Relaxed structures from a DFT study of these cases:
- Si on Ga's site with added H near the interface of pseudomorphic Al0.25Ga0.75N on GaN(0001)
- Si on Ga's site near the interface of pseudomorphic Al0.25Ga0.75N on GaN(0001)

They can include metastable forms and reference structures, such as a clean host or a free molecule. Learned potentials proposed many of the starting structures, and made any amorphous part.

A periodic cell (Al20Ga139HN160Si), relaxed in HSE06:
321
Lattice="12.7344 0 0 0 11.0283 0 0 0 25.7721" pbc="T T T"
N 3.183 1.836 0.665
N 6.366 1.839 0.713
N 9.55 1.837 0.669
N 12.733 1.838 0.709
N 1.589 4.59 0.715
N 4.775 4.591 0.713
N 7.956 4.592 0.713
N 11.144 4.591 0.713
N -0.001 7.348 0.666
N 6.366 7.349 0.667
N 3.183 7.35 0.71
N 9.55 7.352 0.712
N 1.593 10.106 0.71
N 4.774 10.108 0.711
N 7.96 10.107 0.711
N 11.138 10.108 0.711
Ga 1.596 0.922 1.331
Ga 4.768 0.921 1.337
Ga 7.963 0.92 1.336
Ga 11.138 0.921 1.337
Ga 3.183 3.666 1.339
Ga 9.55 3.67 1.338
Ga 1.586 6.433 1.336
Ga 4.779 6.433 1.336
Ga 7.953 6.434 1.337
Ga 11.146 6.433 1.337
Ga 3.184 9.187 1.342
Ga 6.367 9.182 1.334
Ga 9.549 9.187 1.347
Ga 12.732 9.181 1.329
Ga 6.366 3.675 1.351
Ga 12.732 3.671 1.352
N 1.593 0.918 3.286
N 4.77 0.92 3.296
N 7.96 0.918 3.294
N 11.142 0.92 3.296
N 3.184 3.663 3.299
N 6.365 3.676 3.304
N 9.55 3.674 3.296
N 12.732 3.666 3.307
N 1.589 6.429 3.295
N 4.775 6.429 3.294
N 7.956 6.432 3.295
N 11.144 6.429 3.295
N 3.186 9.186 3.293
N 6.368 9.184 3.291
N 9.548 9.186 3.299
N 12.729 9.184 3.285
Ga 0.006 1.827 3.943
Ga 3.176 1.828 3.947
Ga 6.366 1.837 3.931
Ga 9.55 1.838 3.934
Ga 1.592 4.587 3.929
Ga 4.771 4.592 3.937
Ga 7.959 4.594 3.933
Ga 11.143 4.592 3.937
Ga 3.183 7.349 3.929
Ga 6.365 7.348 3.936
Ga 9.551 7.347 3.933
Ga 12.733 7.35 3.932
Ga 1.59 10.106 3.907
Ga 4.779 10.108 3.922
Ga 7.957 10.107 3.93
Ga 11.139 10.108 3.923
N 0.016 1.813 5.91
N 3.166 1.813 5.912
N 6.366 1.84 5.887
N 9.55 1.84 5.889
N 1.591 4.58 5.88
N 4.765 4.591 5.896
N 7.958 4.595 5.889
N 11.151 4.591 5.896
N 6.362 7.347 5.892
N 9.554 7.346 5.89
N 0 7.358 5.889
N 3.181 7.358 5.887
N 1.591 10.097 5.851
N 4.782 10.111 5.877
N 7.958 10.108 5.888
N 11.135 10.111 5.878
Ga 4.779 0.917 6.524
Ga 7.957 0.92 6.524
Ga 11.138 0.917 6.524
Ga 0.006 3.658 6.53
Ga 3.175 3.659 6.53
Ga 6.364 3.679 6.527
Ga 9.552 3.68 6.527
Ga 1.591 6.42 6.511
Ga 4.764 6.433 6.536
Ga 7.958 6.433 6.527
Ga 11.151 6.433 6.536
Ga 0 9.206 6.495
Ga 3.182 9.205 6.494
Ga 6.366 9.186 6.52
Ga 9.55 9.186 6.52
Ga 1.59 0.86 6.568
N 1.591 6.383 8.445
N 4.788 0.929 8.477
N 7.957 0.924 8.48
N 11.129 0.929 8.477
N 0.013 3.621 8.488
N 3.168 3.621 8.486
N 6.362 3.69 8.484
N 9.554 3.69 8.482
N 4.74 6.448 8.49
N 7.958 6.442 8.482
N 11.175 6.448 8.49
N 6.358 9.19 8.477
N 9.558 9.19 8.48
N 0.035 9.291 8.452
N 3.147 9.291 8.453
N 1.591 0.677 8.564
Ga 0.016 1.769 9.126
Ga 3.165 1.771 9.123
Ga 6.369 1.851 9.117
Ga 9.547 1.852 9.115
Ga 1.592 4.57 9.111
Ga 4.752 4.595 9.115
Ga 7.959 4.606 9.118
Ga 11.162 4.594 9.115
Ga 6.351 7.348 9.114
Ga 9.564 7.347 9.117
Ga 0.064 7.393 9.131
Ga 3.117 7.392 9.133
Ga 4.783 10.133 9.107
Ga 7.957 10.11 9.113
Ga 11.136 10.133 9.107
Si 1.59 9.88 9.193
H 1.592 8.402 9.782
N 1.589 10.181 10.997
N 3.188 1.848 11.072
N 6.367 1.838 11.074
N 9.548 1.84 11.069
N 12.728 1.845 11.078
N 1.593 4.603 11.071
N 4.775 4.598 11.072
N 7.96 4.6 11.075
N 11.136 4.598 11.072
N 3.208 7.343 11.099
N 12.707 7.346 11.094
N 6.369 7.355 11.068
N 9.546 7.352 11.074
N 4.773 10.115 11.065
N 7.956 10.113 11.07
N 11.148 10.115 11.065
Ga 4.774 0.925 11.712
Ga 7.96 0.922 11.71
Ga 11.138 0.925 11.713
Ga 1.593 0.956 11.708
Ga 3.185 3.684 11.709
Ga 6.366 3.679 11.699
Ga 9.549 3.676 11.711
Ga 12.731 3.686 11.697
Ga 1.589 6.444 11.708
Ga 4.788 6.432 11.718
Ga 7.956 6.438 11.711
Ga 11.131 6.431 11.719
Ga 0.003 9.19 11.699
Ga 3.178 9.192 11.687
Ga 6.364 9.189 11.707
Ga 9.551 9.191 11.695
N 6.366 3.679 13.648
N 12.732 3.681 13.647
N 3.174 9.201 13.633
N 9.551 9.194 13.645
N 1.621 0.942 13.668
N 4.745 0.94 13.671
N 7.988 0.939 13.671
N 11.111 0.94 13.671
N 3.183 3.646 13.671
N 9.549 3.644 13.672
N 1.561 6.454 13.671
N 4.809 6.452 13.68
N 7.928 6.454 13.673
N 11.167 6.452 13.68
N 0.006 9.166 13.657
N 6.364 9.159 13.669
Al 3.183 1.844 14.273
Ga 6.367 1.843 14.288
Al 9.549 1.841 14.274
Ga 12.732 1.846 14.287
Ga 1.589 4.599 14.287
Ga 4.776 4.597 14.291
Ga 7.956 4.598 14.288
Ga 11.142 4.597 14.291
Ga 3.183 7.359 14.28
Al 6.367 7.356 14.276
Ga 9.548 7.357 14.29
Al 12.733 7.357 14.266
Ga 1.592 10.118 14.29
Ga 4.771 10.112 14.284
Ga 7.959 10.111 14.286
Ga 11.141 10.112 14.284
N 3.182 1.841 16.168
N 9.55 1.841 16.169
N -0.001 1.876 16.244
N 6.366 1.875 16.244
N 1.56 4.581 16.244
N 4.804 4.58 16.247
N 7.927 4.58 16.245
N 11.172 4.58 16.247
N 3.183 7.393 16.239
N 6.367 7.356 16.171
N 9.549 7.391 16.246
N 12.733 7.358 16.164
N 1.621 10.096 16.244
N 4.742 10.094 16.241
N 7.988 10.095 16.243
N 11.112 10.094 16.241
Ga 1.598 0.928 16.848
Ga 4.766 0.926 16.846
Ga 7.965 0.926 16.847
Ga 11.134 0.926 16.846
Al -0.001 3.679 16.844
Ga 3.182 3.671 16.848
Al 6.366 3.679 16.845
Ga 9.549 3.67 16.849
Ga 1.583 6.442 16.843
Ga 4.781 6.441 16.845
Ga 7.951 6.44 16.849
Ga 11.149 6.441 16.846
Al 3.182 9.193 16.843
Ga 6.366 9.185 16.847
Al 9.55 9.193 16.843
Ga 12.733 9.185 16.847
N -0.001 3.678 18.736
N 6.366 3.678 18.737
N 3.182 9.192 18.735
N 9.55 9.193 18.736
N 1.623 0.94 18.805
N 4.742 0.939 18.804
N 7.99 0.939 18.805
N 11.109 0.939 18.804
N 3.182 3.64 18.805
N 9.549 3.64 18.806
N 1.558 6.454 18.802
N 4.806 6.454 18.804
N 7.925 6.453 18.806
N 11.174 6.454 18.804
N -0.001 9.155 18.804
N 6.366 9.155 18.804
Al 3.183 1.84 19.408
Ga 6.366 1.847 19.409
Al 9.55 1.84 19.408
Ga 12.733 1.848 19.409
Ga 1.584 4.594 19.408
Ga 4.781 4.593 19.408
Ga 7.951 4.593 19.41
Ga 11.148 4.593 19.408
Al -0.001 7.354 19.407
Ga 3.182 7.362 19.408
Al 6.366 7.354 19.407
Ga 9.55 7.362 19.408
Ga 1.597 10.107 19.409
Ga 4.767 10.107 19.409
Ga 7.964 10.107 19.409
Ga 11.135 10.107 19.409
N 3.183 1.839 21.298
N 9.55 1.839 21.298
N -0.001 7.353 21.297
N 6.366 7.353 21.297
N -0.001 1.876 21.367
N 6.366 1.876 21.367
N 1.558 4.577 21.366
N 4.807 4.577 21.367
N 7.926 4.577 21.368
N 11.174 4.577 21.367
N 3.182 7.39 21.367
N 9.55 7.39 21.367
N 1.623 10.091 21.367
N 4.742 10.091 21.367
N 7.99 10.091 21.367
N 11.109 10.091 21.367
Ga 1.598 0.924 21.97
Ga 4.767 0.924 21.97
Ga 7.965 0.924 21.971
Ga 11.134 0.924 21.971
Al -0.001 3.677 21.971
Ga 3.182 3.668 21.97
Al 6.366 3.676 21.972
Ga 9.55 3.668 21.971
Ga 1.583 6.437 21.971
Ga 4.782 6.438 21.97
Ga 7.95 6.438 21.971
Ga 11.149 6.438 21.97
Al 3.183 9.19 21.971
Ga 6.366 9.182 21.971
Al 9.55 9.19 21.972
Ga 12.733 9.182 21.97
N 1.625 0.938 23.927
N 4.74 0.938 23.927
N 7.992 0.939 23.928
N 11.107 0.938 23.927
N 3.182 3.636 23.928
N 9.55 3.636 23.929
N -0.001 3.676 23.865
N 6.366 3.675 23.866
N 1.556 6.451 23.928
N 4.809 6.452 23.928
N 7.924 6.452 23.928
N 11.175 6.452 23.928
N 6.366 9.149 23.928
N 12.733 9.149 23.928
N 3.183 9.189 23.865
N 9.549 9.189 23.865
Al 3.183 1.837 24.538
Ga 6.366 1.843 24.531
Al 9.55 1.837 24.541
Ga 12.733 1.843 24.529
Ga 1.586 4.591 24.532
Ga 4.778 4.591 24.531
Ga 7.954 4.592 24.531
Ga 11.146 4.591 24.531
Al -0.001 7.35 24.538
Ga 3.183 7.355 24.529
Al 6.366 7.351 24.539
Ga 9.55 7.356 24.53
Ga 1.595 10.106 24.528
Ga 4.771 10.106 24.529
Ga 7.962 10.106 24.53
Ga 11.136 10.106 24.529

A periodic cell (Al20Ga139HN160Si), relaxed in HSE06:
321
Lattice="12.7344 0 0 0 11.0283 0 0 0 25.7721" pbc="T T T"
N 3.183 1.84 0.669
N 6.364 1.841 0.714
N 9.55 1.836 0.666
N 12.732 1.839 0.71
N 1.588 4.594 0.715
N 4.774 4.595 0.716
N 7.954 4.593 0.71
N 11.143 4.591 0.713
N -0.001 7.35 0.666
N 3.182 7.352 0.712
N 6.363 7.351 0.668
N 9.549 7.353 0.711
N 1.593 10.108 0.712
N 4.772 10.11 0.711
N 7.958 10.108 0.712
N 11.138 10.108 0.709
Ga 1.595 0.925 1.331
Ga 4.768 0.922 1.339
Ga 7.962 0.923 1.333
Ga 11.136 0.921 1.336
Ga 3.182 3.671 1.341
Ga 9.547 3.668 1.334
Ga 1.585 6.436 1.339
Ga 4.777 6.436 1.341
Ga 7.951 6.435 1.334
Ga 11.146 6.434 1.334
Ga 3.184 9.188 1.344
Ga 6.364 9.183 1.335
Ga 9.549 9.19 1.347
Ga 12.731 9.183 1.33
Ga -0.001 3.673 1.35
Ga 6.365 3.677 1.351
N 1.593 0.925 3.288
N 4.769 0.92 3.3
N 7.957 0.923 3.289
N 11.141 0.918 3.295
N 0.002 3.668 3.303
N 3.18 3.674 3.302
N 6.363 3.679 3.304
N 9.545 3.669 3.29
N 1.588 6.434 3.298
N 4.771 6.436 3.302
N 7.952 6.432 3.289
N 11.144 6.43 3.291
N 3.186 9.186 3.297
N 6.359 9.186 3.292
N 9.548 9.191 3.298
N 12.733 9.187 3.286
Ga 3.179 1.839 3.939
Ga 6.366 1.84 3.931
Ga 9.55 1.834 3.937
Ga 12.732 1.831 3.939
Ga 1.588 4.597 3.938
Ga 4.771 4.597 3.937
Ga 7.959 4.596 3.935
Ga 11.139 4.586 3.923
Ga 9.547 7.348 3.924
Ga 3.178 7.353 3.941
Ga 6.366 7.35 3.938
Ga 12.731 7.354 3.934
Ga 1.593 10.112 3.901
Ga 4.772 10.108 3.933
Ga 7.95 10.112 3.92
Ga 11.143 10.106 3.93
N 1.605 10.117 5.847
N 0.004 1.818 5.906
N 3.174 1.838 5.905
N 6.363 1.845 5.888
N 9.553 1.825 5.892
N 1.584 4.6 5.896
N 4.767 4.6 5.895
N 7.96 4.596 5.891
N 11.144 4.572 5.87
N 6.365 7.35 5.894
N 9.548 7.347 5.871
N 3.171 7.363 5.91
N 12.73 7.364 5.891
N 4.763 10.11 5.9
N 7.94 10.116 5.867
N 11.151 10.097 5.888
Ga 1.593 0.898 6.518
Ga 4.778 0.925 6.524
Ga 7.954 0.918 6.523
Ga 11.137 0.896 6.547
Ga 3.175 3.683 6.529
Ga 6.366 3.684 6.527
Ga 9.55 3.666 6.526
Ga 12.731 3.663 6.527
Ga 1.57 6.438 6.549
Ga 4.769 6.44 6.531
Ga 7.967 6.436 6.54
Ga 11.137 6.413 6.502
Ga 0.029 9.207 6.504
Ga 3.166 9.203 6.517
Ga 6.362 9.189 6.522
Ga 9.533 9.19 6.5
N 11.146 6.351 8.423
N 9.481 9.221 8.422
N 1.616 0.781 8.53
N 4.776 0.929 8.479
N 7.941 0.927 8.477
N 11.141 0.86 8.499
N 0.016 3.619 8.485
N 9.545 3.648 8.48
N 3.165 3.667 8.486
N 6.358 3.696 8.485
N 1.547 6.449 8.5
N 7.975 6.448 8.492
N 4.746 6.459 8.487
N 6.323 9.192 8.478
N 0.22 9.314 8.457
N 3.075 9.275 8.531
Ga 3.195 1.836 9.123
Ga 9.555 1.809 9.116
Ga 12.715 1.784 9.127
Ga 6.37 1.856 9.117
Ga 1.573 4.604 9.122
Ga 4.761 4.607 9.118
Ga 7.971 4.609 9.116
Ga 11.145 4.559 9.103
Ga 3.136 7.353 9.126
Ga 6.373 7.351 9.115
Ga 9.628 7.39 9.129
Si 1.615 10.122 9.094
Ga 4.768 10.132 9.126
Ga 7.932 10.116 9.102
Ga 12.64 7.414 9.162
Ga 11.15 9.991 9.163
H 11.217 8.314 9.727
N 1.594 10.112 10.895
N 0.005 1.838 11.076
N 3.188 1.834 11.068
N 6.367 1.838 11.074
N 9.548 1.847 11.072
N 1.603 4.59 11.078
N 4.771 4.598 11.074
N 7.957 4.596 11.074
N 11.145 4.596 11.067
N 0.049 7.328 11.128
N 9.53 7.337 11.103
N 3.188 7.352 11.074
N 6.364 7.354 11.069
N 4.777 10.115 11.073
N 7.957 10.111 11.066
N 11.148 10.164 11.134
Ga 1.593 0.923 11.685
Ga 4.781 0.923 11.716
Ga 7.964 0.92 11.71
Ga 11.135 0.947 11.735
Ga 0.002 3.683 11.699
Ga 3.186 3.672 11.714
Ga 6.369 3.678 11.7
Ga 9.55 3.682 11.709
Ga 1.612 6.418 11.735
Ga 4.782 6.437 11.711
Ga 7.951 6.431 11.718
Ga 11.147 6.44 11.711
Ga 3.186 9.188 11.673
Ga 6.374 9.187 11.71
Ga 9.558 9.188 11.7
Ga 12.718 9.179 11.687
N 1.624 0.924 13.643
N 0.004 3.677 13.649
N 6.366 3.677 13.649
N 3.173 9.198 13.619
N 4.747 0.936 13.671
N 7.99 0.939 13.673
N 11.113 0.952 13.692
N 3.185 3.637 13.673
N 9.55 3.646 13.673
N 1.576 6.443 13.691
N 7.923 6.449 13.682
N 4.806 6.453 13.672
N 11.175 6.451 13.677
N 0.014 9.164 13.652
N 6.365 9.157 13.671
N 9.55 9.192 13.653
Ga 0.005 1.842 14.287
Al 3.184 1.834 14.267
Ga 6.369 1.842 14.289
Al 9.548 1.846 14.281
Ga 1.594 4.59 14.296
Ga 4.777 4.595 14.289
Ga 7.957 4.596 14.291
Ga 11.146 4.596 14.289
Al 0.006 7.353 14.263
Ga 3.187 7.359 14.287
Al 6.367 7.353 14.277
Ga 9.55 7.354 14.286
Ga 1.593 10.109 14.291
Ga 4.771 10.108 14.28
Ga 7.962 10.11 14.289
Ga 11.144 10.114 14.277
N 3.181 1.836 16.163
N 9.549 1.841 16.175
N 0.006 1.873 16.244
N 6.365 1.874 16.245
N 4.805 4.579 16.245
N 7.928 4.578 16.248
N 11.175 4.577 16.247
N 0.002 7.357 16.163
N 3.186 7.394 16.243
N 6.366 7.354 16.172
N 9.551 7.388 16.245
N 1.624 10.094 16.243
N 4.742 10.091 16.237
N 7.988 10.094 16.246
N 11.115 10.092 16.238
N 1.563 4.577 16.25
Ga 4.767 0.923 16.844
Ga 7.965 0.924 16.85
Ga 11.136 0.924 16.843
Al 0.001 3.676 16.846
Ga 3.184 3.666 16.848
Al 6.367 3.677 16.845
Ga 1.585 6.441 16.843
Ga 4.783 6.439 16.849
Ga 7.952 6.439 16.848
Ga 11.152 6.44 16.844
Ga -0.001 9.183 16.846
Al 3.184 9.192 16.847
Ga 6.366 9.184 16.847
Al 9.552 9.191 16.84
Ga 1.6 0.924 16.851
Ga 9.551 3.671 16.851
N 0 3.676 18.738
N 6.366 3.677 18.738
N 3.183 9.192 18.737
N 9.551 9.192 18.734
N 1.625 0.938 18.806
N 4.742 0.938 18.803
N 7.99 0.939 18.807
N 11.11 0.939 18.803
N 3.184 3.638 18.805
N 9.55 3.64 18.808
N 1.56 6.453 18.802
N 4.807 6.452 18.806
N 7.926 6.453 18.806
N 11.176 6.453 18.803
N 0 9.154 18.804
N 6.365 9.154 18.804
Ga -0.001 1.846 19.41
Al 3.184 1.838 19.409
Ga 6.366 1.846 19.409
Al 9.551 1.839 19.407
Ga 1.585 4.592 19.408
Ga 4.782 4.592 19.41
Ga 7.952 4.592 19.41
Ga 11.149 4.593 19.409
Al 0 7.353 19.407
Ga 3.183 7.361 19.409
Al 6.367 7.353 19.408
Ga 9.551 7.361 19.407
Ga 1.598 10.106 19.41
Ga 4.768 10.107 19.41
Ga 7.966 10.106 19.408
Ga 11.135 10.106 19.407
N 3.183 1.839 21.299
N 9.55 1.838 21.297
N 0 7.353 21.297
N 6.366 7.353 21.298
N 0 1.876 21.368
N 6.366 1.876 21.368
N 1.559 4.577 21.366
N 4.806 4.577 21.368
N 7.925 4.577 21.368
N 11.174 4.577 21.367
N 3.183 7.39 21.368
N 9.55 7.39 21.366
N 1.623 10.091 21.368
N 4.742 10.091 21.368
N 7.99 10.091 21.367
N 11.11 10.091 21.366
Ga 1.599 0.924 21.971
Ga 4.767 0.924 21.972
Ga 7.965 0.924 21.97
Ga 11.134 0.923 21.97
Al -0.001 3.677 21.972
Ga 3.183 3.668 21.972
Al 6.366 3.676 21.973
Ga 9.55 3.668 21.97
Ga 1.583 6.437 21.971
Ga 4.782 6.438 21.971
Ga 7.951 6.438 21.97
Ga 11.149 6.438 21.97
Ga -0.001 9.181 21.971
Al 3.183 9.19 21.973
Ga 6.366 9.182 21.971
Al 9.55 9.19 21.971
N 1.625 0.939 23.929
N 4.739 0.939 23.929
N 7.991 0.939 23.928
N 11.107 0.939 23.926
N 3.182 3.637 23.929
N 9.549 3.636 23.928
N -0.001 3.676 23.866
N 6.365 3.676 23.867
N 1.556 6.452 23.928
N 4.808 6.452 23.928
N 7.923 6.453 23.928
N 11.175 6.453 23.928
N -0.001 9.15 23.928
N 3.182 9.19 23.866
N 6.365 9.15 23.928
N 9.549 9.19 23.865
Al 3.183 1.839 24.54
Ga 6.365 1.844 24.532
Al 9.55 1.838 24.538
Ga 12.732 1.843 24.529
Ga 1.586 4.592 24.532
Ga 4.778 4.593 24.533
Ga 7.953 4.592 24.529
Ga 11.146 4.592 24.531
Al -0.001 7.351 24.539
Ga 3.182 7.356 24.53
Al 6.365 7.352 24.54
Ga 9.549 7.357 24.53
Ga 1.595 10.107 24.53
Ga 4.77 10.107 24.53
Ga 7.962 10.107 24.53
Ga 11.136 10.107 24.528

A periodic cell (Al20Ga139HN160Si, charge +2), relaxed in r2SCAN:
321
Lattice="12.7344 0 0 0 11.0283 0 0 0 25.7721" pbc="T T T"
N 3.181 1.838 0.672
N 6.363 1.84 0.718
N 9.547 1.838 0.672
N 12.73 1.84 0.717
N 1.587 4.595 0.721
N 4.773 4.595 0.718
N 7.953 4.594 0.716
N 11.141 4.595 0.718
N 3.18 7.353 0.718
N 6.362 7.353 0.672
N 9.548 7.354 0.719
N 12.731 7.351 0.674
N 1.59 10.108 0.719
N 4.771 10.109 0.717
N 7.956 10.108 0.717
N 11.137 10.109 0.718
Ga 1.593 0.924 1.328
Ga 4.767 0.922 1.335
Ga 7.96 0.922 1.332
Ga 11.134 0.923 1.333
Ga 3.181 3.67 1.334
Ga 6.363 3.676 1.344
Ga 9.546 3.671 1.331
Ga 12.73 3.675 1.344
Ga 1.583 6.437 1.335
Ga 4.776 6.436 1.334
Ga 7.949 6.436 1.331
Ga 11.144 6.436 1.334
Ga 3.182 9.19 1.341
Ga 6.363 9.185 1.334
Ga 9.546 9.191 1.344
Ga 12.729 9.184 1.329
N 1.589 0.922 3.294
N 4.767 0.918 3.303
N 7.955 0.92 3.296
N 11.137 0.92 3.301
N 3.18 3.671 3.3
N 6.361 3.676 3.304
N 9.545 3.674 3.294
N 12.73 3.672 3.306
N 1.585 6.436 3.305
N 4.77 6.434 3.3
N 7.95 6.434 3.294
N 11.141 6.434 3.302
N 3.181 9.189 3.302
N 6.36 9.189 3.3
N 9.545 9.192 3.305
N 12.727 9.187 3.297
Ga 3.178 1.836 3.928
Ga 6.363 1.838 3.921
Ga 9.544 1.839 3.922
Ga 12.732 1.834 3.922
Ga 1.589 4.592 3.917
Ga 4.77 4.595 3.923
Ga 7.954 4.596 3.92
Ga 11.136 4.591 3.916
Ga 3.181 7.354 3.922
Ga 6.362 7.352 3.925
Ga 9.541 7.352 3.915
Ga 12.729 7.354 3.925
Ga 1.588 10.111 3.897
Ga 4.77 10.108 3.925
Ga 7.951 10.111 3.922
Ga 11.137 10.11 3.919
N 0.004 1.828 5.9
N 3.17 1.829 5.904
N 6.36 1.838 5.885
N 9.544 1.839 5.886
N 1.588 4.591 5.884
N 4.766 4.596 5.89
N 7.953 4.596 5.885
N 11.141 4.589 5.884
N 3.177 7.363 5.901
N 6.359 7.351 5.889
N 9.54 7.353 5.881
N 12.729 7.362 5.909
N 1.589 10.11 5.864
N 4.759 10.104 5.903
N 7.951 10.108 5.889
N 11.142 10.109 5.897
Ga 1.587 0.9 6.502
Ga 4.776 0.919 6.511
Ga 7.951 0.92 6.51
Ga 11.131 0.924 6.506
Ga 3.179 3.672 6.51
Ga 6.362 3.677 6.511
Ga 9.542 3.677 6.508
Ga 12.733 3.671 6.506
Ga 1.594 6.423 6.494
Ga 4.771 6.433 6.51
Ga 7.95 6.432 6.508
Ga 11.123 6.427 6.482
Ga 0.008 9.211 6.482
Ga 3.162 9.2 6.503
Ga 6.359 9.188 6.511
Ga 9.542 9.189 6.506
N 1.584 0.76 8.525
N 4.771 0.915 8.471
N 7.953 0.92 8.471
N 11.135 0.923 8.468
N 0.009 3.648 8.475
N 3.167 3.648 8.475
N 6.358 3.683 8.475
N 9.55 3.684 8.471
N 1.582 6.422 8.466
N 4.748 6.449 8.477
N 7.95 6.44 8.472
N 11.131 6.437 8.456
N 6.337 9.192 8.475
N 9.565 9.193 8.475
N 0.12 9.272 8.513
N 3.037 9.262 8.534
Ga 12.713 7.348 8.973
Ga 3.191 1.815 9.109
Ga 6.365 1.843 9.107
Ga 9.538 1.846 9.101
Ga 12.719 1.814 9.113
Ga 1.59 4.579 9.102
Ga 4.763 4.592 9.106
Ga 7.954 4.601 9.105
Ga 11.146 4.584 9.092
Ga 3.16 7.344 9.107
Ga 6.358 7.353 9.105
Ga 9.537 7.355 9.098
Si 1.582 10.111 9.104
Ga 4.763 10.125 9.115
Ga 7.948 10.114 9.104
Ga 11.136 10.134 9.104
H 1.03 7.836 10.754
N 1.573 10.103 10.905
N 0.111 7.436 10.995
N 3.188 1.819 11.053
N 6.364 1.838 11.062
N 12.731 1.826 11.061
N 9.545 1.854 11.053
N 1.603 4.553 11.061
N 4.771 4.596 11.062
N 7.966 4.606 11.061
N 11.165 4.608 11.053
N 3.162 7.339 11.069
N 6.373 7.356 11.057
N 9.581 7.359 11.057
N 4.768 10.104 11.061
N 7.95 10.114 11.059
N 11.116 10.139 11.054
Ga 1.597 0.933 11.691
Ga 4.785 0.915 11.714
Ga 7.956 0.926 11.709
Ga 11.118 0.948 11.716
Ga 3.209 3.645 11.714
Ga 0.002 3.659 11.707
Ga 6.373 3.678 11.697
Ga 9.544 3.681 11.708
Ga 4.797 6.43 11.71
Ga 7.958 6.436 11.709
Ga 11.088 6.393 11.735
Ga 3.192 9.188 11.691
Ga 6.367 9.189 11.711
Ga 9.532 9.201 11.703
Ga 12.675 9.308 11.744
Ga 1.694 6.294 11.805
N 1.624 0.925 13.637
N 0.006 3.672 13.641
N 6.371 3.681 13.638
N 11.196 6.463 13.646
N 3.171 9.195 13.62
N 9.553 9.196 13.638
N 4.747 0.936 13.661
N 7.992 0.942 13.661
N 11.11 0.942 13.663
N 3.187 3.635 13.663
N 9.559 3.651 13.659
N 1.57 6.438 13.694
N 4.808 6.454 13.66
N 7.938 6.457 13.659
N 0.005 9.171 13.653
N 6.366 9.157 13.661
Ga 0.001 1.833 14.293
Al 3.189 1.832 14.275
Ga 6.37 1.843 14.292
Al 9.548 1.846 14.28
Ga 1.597 4.568 14.322
Ga 4.782 4.594 14.295
Ga 7.961 4.599 14.292
Ga 11.151 4.59 14.298
Al 0.011 7.362 14.28
Ga 3.201 7.361 14.304
Al 6.373 7.356 14.277
Ga 9.55 7.364 14.295
Ga 1.601 10.117 14.307
Ga 4.777 10.112 14.289
Ga 7.956 10.117 14.293
Ga 11.129 10.122 14.305
N 3.181 1.836 16.16
N 9.553 1.843 16.164
N 0.003 1.874 16.236
N 6.367 1.876 16.238
N 4.807 4.579 16.239
N 7.93 4.58 16.237
N 11.178 4.583 16.238
N 0.004 7.359 16.159
N 3.187 7.393 16.241
N 6.37 7.353 16.162
N 9.557 7.39 16.235
N 1.624 10.093 16.241
N 4.742 10.091 16.234
N 7.991 10.094 16.238
N 11.113 10.094 16.242
N 1.563 4.575 16.253
Al 6.369 3.678 16.85
Ga 1.6 0.926 16.862
Ga 4.77 0.923 16.854
Ga 7.966 0.926 16.856
Ga 11.136 0.928 16.859
Al 0 3.675 16.856
Ga 3.19 3.665 16.861
Ga 9.551 3.673 16.857
Ga 1.588 6.44 16.859
Ga 4.787 6.438 16.858
Ga 7.955 6.438 16.855
Ga 11.153 6.441 16.859
Ga 0 9.187 16.863
Al 3.186 9.193 16.857
Ga 6.368 9.184 16.854
Al 9.55 9.193 16.852
N -0.001 3.676 18.738
N 6.368 3.678 18.735
N 3.183 9.192 18.738
N 9.551 9.192 18.735
N 1.625 0.939 18.807
N 4.742 0.939 18.802
N 7.992 0.94 18.804
N 11.11 0.94 18.805
N 3.185 3.638 18.807
N 9.552 3.641 18.804
N 1.559 6.454 18.805
N 4.809 6.454 18.805
N 7.927 6.455 18.803
N 11.177 6.455 18.804
N 0 9.154 18.806
N 6.367 9.154 18.803
Ga -0.001 1.846 19.421
Al 3.185 1.838 19.418
Ga 6.367 1.847 19.416
Al 9.55 1.84 19.415
Ga 1.586 4.592 19.418
Ga 4.783 4.593 19.419
Ga 7.953 4.594 19.417
Ga 11.148 4.594 19.419
Al 0.001 7.354 19.418
Ga 3.185 7.361 19.42
Al 6.368 7.354 19.415
Ga 9.551 7.361 19.418
Ga 1.598 10.107 19.422
Ga 4.77 10.108 19.419
Ga 7.964 10.108 19.417
Ga 11.135 10.108 19.419
N 3.183 1.839 21.302
N 9.55 1.84 21.301
N -0.001 7.353 21.302
N 6.367 7.353 21.3
N -0.001 1.877 21.373
N 6.366 1.877 21.369
N 1.558 4.577 21.371
N 4.807 4.577 21.371
N 7.925 4.577 21.37
N 11.174 4.578 21.371
N 3.183 7.391 21.372
N 9.55 7.391 21.371
N 1.623 10.091 21.373
N 4.742 10.091 21.371
N 7.991 10.092 21.37
N 11.109 10.091 21.371
Ga 1.597 0.924 21.979
Ga 4.768 0.924 21.977
Ga 7.964 0.924 21.977
Ga 11.134 0.924 21.978
Al -0.001 3.678 21.979
Ga 3.183 3.67 21.978
Al 6.366 3.677 21.977
Ga 9.549 3.67 21.977
Ga 1.584 6.438 21.978
Ga 4.782 6.438 21.977
Ga 7.951 6.438 21.977
Ga 11.148 6.438 21.978
Al 3.183 9.191 21.979
Ga 6.366 9.184 21.977
Al 9.549 9.191 21.978
Ga 12.733 9.184 21.979
N 1.624 0.94 23.935
N 4.739 0.94 23.933
N 7.991 0.94 23.933
N 11.105 0.94 23.933
N 3.181 3.637 23.934
N 9.549 3.637 23.933
N 6.364 3.676 23.87
N 12.732 3.677 23.872
N 1.555 6.453 23.935
N 4.808 6.454 23.934
N 7.922 6.454 23.933
N 11.175 6.454 23.934
N 3.181 9.191 23.872
N 6.365 9.151 23.933
N 9.548 9.191 23.87
N 12.732 9.151 23.935
Al 3.182 1.839 24.542
Ga 6.365 1.843 24.533
Al 9.548 1.839 24.542
Ga 12.731 1.843 24.532
Ga 1.586 4.594 24.534
Ga 4.777 4.594 24.532
Ga 7.953 4.594 24.531
Ga 11.144 4.594 24.533
Ga 3.181 7.356 24.532
Al 6.364 7.353 24.542
Ga 9.548 7.357 24.533
Al 12.732 7.352 24.543
Ga 1.593 10.107 24.533
Ga 4.77 10.108 24.532
Ga 7.96 10.108 24.532
Ga 11.136 10.108 24.532
